{"compound": "CdVO3", "space_group": "Cmcm", "method": "PET-OMat-S (machine-learned potential)", "Hill shear modulus [GPa]": 22.32, "Hill Young's modulus E_H [GPa]": 62.10, "ν_H": 0.391, "longitudinal wave velocity of the polycrystalline aggregate [km s⁻¹]": 5.491, "v_t (polycrystal) [km s⁻¹]": 2.320, "Debye temperature (elastic) [K]": 304.1}
{"compound": "CsK₂Ag₃Sb₂", "space_group": "R3̄m", "method": "GGA-PBEsol", "Hill shear modulus [GPa]": 12.32, "Hill Young's modulus E_H [GPa]": 31.05, "stiffness matrix element C11 [GPa]": 37.06, "stiffness matrix element C12 [GPa]": 13.15, "stiffness matrix element C13 [GPa]": 14.54}
{"compound": "CsBeP", "space_group": "P6̄m2", "method": "PET-MAD-S 1.6 (machine-learned potential)", "Hill shear modulus [GPa]": 34.21, "Hill Young's modulus E_H [GPa]": 81.95, "stiffness matrix element C11 [GPa]": 118.2, "stiffness matrix element C12 [GPa]": 21.33, "stiffness matrix element C13 [GPa]": 10.68, "stiffness matrix element C33 [GPa]": 90.26}
{"compound": "ordered In₀.₅Ga₀.₂₅Al₀.₂₅Sb₀.₇₅As₀.₂₅", "space_group": "P1", "method": "PET-OMat-S+D3(BJ) (machine-learned potential)", "Hill shear modulus [GPa]": 24.61, "Hill Young's modulus E_H [GPa]": 63.39, "highest Γ-point phonon frequency of the simulation cell [cm^-1]": 330.1, "excess enthalpy over a mechanical mixture of I4̄ In₂GaAlAs₄ and I4̄ In₂GaAlSb₄ [meV atom⁻¹]": 7.554, "ν_H": 0.288, "Vickers hardness (empirical model) [GPa]": 3.716}
{"compound": "Hf₂Ti₂Ru", "space_group": "R3̄m", "method": "MACE-MPA-0 (machine-learned potential)", "Hill shear modulus [GPa]": 46.25, "Hill Young's modulus E_H [GPa]": 124.3, "stiffness matrix element C11 [GPa]": 189.4, "stiffness matrix element C12 [GPa]": 108.0, "stiffness matrix element C13 [GPa]": 99.28, "stiffness matrix element C33 [GPa]": 206.4}
{"compound": "AuGaSn", "space_group": "F4̄3m", "method": "SevenNet-l3i5 (machine-learned potential)", "Hill shear modulus [GPa]": 5.65, "Hill Young's modulus E_H [GPa]": 16.48, "stiffness matrix element C11 [GPa]": 77.12, "stiffness matrix element C12 [GPa]": 58.45, "stiffness matrix element C44 [GPa]": 3.99, "ν_H": 0.458}
{"compound": "AlB₄P₄Sb", "space_group": "I4̄", "method": "PET-OMAD-S (machine-learned potential)", "Hill shear modulus [GPa]": 88.85, "Hill Young's modulus E_H [GPa]": 217.0, "stiffness matrix element C11 [GPa]": 235.0, "stiffness matrix element C12 [GPa]": 66.30, "stiffness matrix element C13 [GPa]": 85.89, "stiffness matrix element C33 [GPa]": 221.2}
{"compound": "Hf₄CN₃", "space_group": "Pmmm", "method": "PET-OMat-S (machine-learned potential)", "Hill shear modulus [GPa]": 153.5, "Hill Young's modulus E_H [GPa]": 382.6, "ν_H": 0.246, "longitudinal wave velocity of the polycrystalline aggregate [km s⁻¹]": 5.831, "v_t (polycrystal) [km s⁻¹]": 3.384, "Debye temperature (elastic) [K]": 489.8}
{"compound": "Fr2CuAgO4", "space_group": "Amm2", "method": "PBEsol+U", "Hill shear modulus [GPa]": 10.67, "Hill Young's modulus E_H [GPa]": 28.69, "highest Γ-point phonon frequency of the simulation cell [cm^-1]": 621.0, "excess enthalpy over a mechanical mixture of Cmcm FrCuO₂ and Cmcm FrAgO₂ [meV atom⁻¹]": 7.723, "ν_H": 0.344, "longitudinal wave velocity of the polycrystalline aggregate [km s⁻¹]": 2.740}
{"compound": "ordered Cd₀.₂Zn₀.₈Se₀.₂Te₀.₈", "space_group": "R3m", "method": "PET-MAD-S 1.6 (machine-learned potential)", "Hill shear modulus [GPa]": 22.15, "Hill Young's modulus E_H [GPa]": 57.28, "stiffness matrix element C11 [GPa]": 78.36, "stiffness matrix element C12 [GPa]": 30.06, "stiffness matrix element C13 [GPa]": 26.91, "stiffness matrix element C33 [GPa]": 91.69}
{"compound": "KAgZnSeS", "space_group": "P1̄", "method": "PET-MAD-S 1.6 (machine-learned potential)", "Hill shear modulus [GPa]": 8.91, "Hill Young's modulus E_H [GPa]": 23.65, "ν_H": 0.328, "longitudinal wave velocity of the polycrystalline aggregate [km s⁻¹]": 2.884, "v_t (polycrystal) [km s⁻¹]": 1.460, "Debye temperature (elastic) [K]": 165.1}
{"compound": "LaYCu₂O₄", "space_group": "P3̄m1", "method": "GGA-PBEsol", "Hill shear modulus [GPa]": 28.65, "Hill Young's modulus E_H [GPa]": 79.52, "stiffness matrix element C11 [GPa]": 170.0, "stiffness matrix element C12 [GPa]": 73.31, "stiffness matrix element C13 [GPa]": 88.77}
{"compound": "CrGeS₂", "space_group": "R3̄m", "method": "MACE-MPA-0 (machine-learned potential)", "remark": "not the ground state", "Hill shear modulus [GPa]": 18.77, "Hill Young's modulus E_H [GPa]": 48.96, "stiffness matrix element C11 [GPa]": 46.91, "stiffness matrix element C12 [GPa]": 19.05, "stiffness matrix element C13 [GPa]": 39.38, "stiffness matrix element C33 [GPa]": 167.1}
{"compound": "Hf₄PtAg", "space_group": "P4/mmm", "method": "MACE-MPA-0 (machine-learned potential)", "Hill shear modulus [GPa]": 54.01, "Hill Young's modulus E_H [GPa]": 143.5, "stiffness matrix element C11 [GPa]": 223.3, "stiffness matrix element C12 [GPa]": 92.83, "stiffness matrix element C13 [GPa]": 124.0, "stiffness matrix element C33 [GPa]": 146.6}
{"compound": "NaTlI₂", "space_group": "R3m", "method": "PET-MAD-S 1.6 (machine-learned potential)", "Hill shear modulus [GPa]": 6.24, "Hill Young's modulus E_H [GPa]": 16.51, "stiffness matrix element C11 [GPa]": 21.76, "stiffness matrix element C12 [GPa]": 9.51, "stiffness matrix element C13 [GPa]": 11.02, "stiffness matrix element C33 [GPa]": 37.01}
{"compound": "TiNbZn", "space_group": "Imm2", "method": "MACE-MPA-0 (machine-learned potential)", "remark": "doubtful: it relaxed to a cell whose proportions differ from the given one's by over 8%", "Hill shear modulus [GPa]": 44.87, "Hill Young's modulus E_H [GPa]": 120.7, "ν_H": 0.345, "longitudinal wave velocity of the polycrystalline aggregate [km s⁻¹]": 5.258, "v_t (polycrystal) [km s⁻¹]": 2.560, "Debye temperature (elastic) [K]": 335.2}